DFT results

According to PBEsol, P3 Pd7 Sc1 Sr2 (No. 119) has a density of electronic states g(E) within roughly 0.4 eV on either side of the Fermi level of 0.403 states/eV per atom.

According to r2SCAN, Ta substituting for Nb (site 8 of 8) in Nb8As3P5 (Pmm2) (12.5% Ta) has a density of electronic states g(E) within roughly 0.4 eV on either side of the Fermi level of 0.238 states/eV per atom.

According to HSE06, a neutral Bi-on-Ti antisite (site 2 of 2) in Bi1 C2 Ge1 Ti4 (No. 187) (32 atoms per supercell) has a density of electronic states g(E) within roughly 0.4 eV on either side of the Fermi level of 0.459 states/eV per atom.

At the TASK level, a neutral O interstitial in NiAl (P-3m1) (54-atom cell) shows a density of electronic states g(E) within roughly 0.4 eV on either side of the Fermi level of 0.793 states/eV per atom, a DOS spin polarization near E_F of -50.95 %, a net spin magnetization integrated over the cell of 11.26 Bohr magnetons and a max. atomic spin moment m_s of 0.753 Bohr magnetons.

At the r2SCAN level, Ag2 F8 Ga1 Ni1 (No. 65) shows a density of electronic states g(E) within roughly 0.4 eV on either side of the Fermi level of 0.320 states/eV per atom, a DOS spin polarization near E_F of 50.39 % and a max. atomic spin moment m_s of 1.542 Bohr magnetons.

According to r2SCAN, the neutral Sc vacancy (site 3 of 3) in N1 O5 Sc5 (No. 12) (33 atoms per supercell) has a density of electronic states g(E) within roughly 0.4 eV on either side of the Fermi level of 0.197 states/eV per atom.

According to LDA, Cu3 O6 Ru1 (No. 148) has a density of electronic states g(E) within roughly 0.4 eV on either side of the Fermi level of 0.668 states/eV per atom, a DOS spin polarization near E_F of 4.32 % and a max. atomic spin moment m_s of 0.573 Bohr magnetons.

According to PBEsol, the neutral Au vacancy (site 2 of 5) in Ag1 Au5 (No. 38) (36 atoms per supercell) has a density of electronic states g(E) within roughly 0.4 eV on either side of the Fermi level of 0.311 states/eV per atom.

At the PBEsol level, a Sn substitutional on In in Cu4 In1 Ti3 (No. 123) (1 of 4 replaced) shows a density of electronic states g(E) within roughly 0.4 eV on either side of the Fermi level of 0.853 states/eV per atom, a DOS spin polarization near E_F of 4.68 %, a net spin magnetization integrated over the cell of 7.346 Bohr magnetons and a max. atomic spin moment m_s of 0.713 Bohr magnetons.

According to PBEsol, an Ag substitutional on Cu in quadruple perovskite SrFe₄Cu₃O₁₂ (1 of 6 replaced) has a density of electronic states g(E) within roughly 0.4 eV on either side of the Fermi level of 0.505 states/eV per atom, a DOS spin polarization near E_F of -19.64 %, a net spin magnetization integrated over the cell of 20.11 Bohr magnetons and a max. atomic spin moment m_s of 2.208 Bohr magnetons.

At the PBEsol level, the neutral Zr vacancy (site 3 of 3) in N6 Y1 Zr5 (No. 12) (36 atoms per supercell) shows a density of electronic states g(E) within roughly 0.4 eV on either side of the Fermi level of 0.248 states/eV per atom.

According to PBEsol, a Cd substitutional on Al in Ag6 Al1 Mg1 (No. 123) (1 of 4 replaced) has a density of electronic states g(E) within roughly 0.4 eV on either side of the Fermi level of 0.286 states/eV per atom.